Calculations on a substrate-free HfO2 film with a thickness of 5 cation layers, cut parallel to the (111) plane of the polar Pca21 crystal (polar axis c, with 1 × (O replaced by N on the positive face and O replaced by F on the negative face) per 45 Å² cell) with r2SCAN+rVV10 (remark: not checked against measurements) yield a mean bond length of O bound to 4 cations (at the polarization's negative face) of 2.17 Å and a mean Bader charge of O bound to 4 cations (at the polarization's negative face) of -1.33 e.
With r2SCAN+rVV10, we obtain for a free-standing rock-salt (Fm-3m) MgO(110) slab with 9 cation layers (bare) (remark: not checked against measurements) a mean bond length of O bound to 4 cations (at the surface) of 2.06 Å and a mean Bader charge of O bound to 4 cations (at the surface) of -1.64 e.
With r2SCAN+rVV10, we obtain for a substrate-free Hf0.5Zr0.5O2 film with a thickness of 3 cation layers, cut parallel to the (111) plane of the polar Pca21 crystal (polar axis c, Hf and Zr in alternate planes, with 1 × (F⁻ added on the positive face and O replaced by F on the negative face) per 45 Å² cell) (remark: not checked against measurements) a mean bond length of O bound to 4 cations (at the polarization's positive face) of 2.19 Å and a mean Bader charge of O bound to 4 cations (at the polarization's positive face) of -1.35 e.
Calculations on an isolated slab with 6 metal-atom layers built from bulk P21/c ZrO2 in the (100) orientation (with 4 H2O taken up on each face per 28 Å² cell) with r2SCAN+rVV10 (remark: not checked against measurements; some molecules are loosely bound and turn easily; sensitive to the arrangement of H) yield a mean bond length of O bound to 4 cations (at the face with the higher vacuum level) of 2.19 Å, a mean Bader charge of O bound to 4 cations (at the face with the higher vacuum level) of -1.36 e, a mean bond length of OH bound to 1 cation (at the face with the higher vacuum level) of 2.03 Å, a mean Bader charge of OH bound to 1 cation (at the face with the higher vacuum level) of -0.66 e, a mean bond length of OH bound to 2 cations (at the face with the higher vacuum level) of 2.14 Å and a mean Bader charge of OH bound to 2 cations (at the face with the higher vacuum level) of -0.67 e.